crystal	symmetry	functional	formation energy per atom [eV atom⁻¹]
BaIn2Sb4	#14	r2SCAN+rVV10	-0.4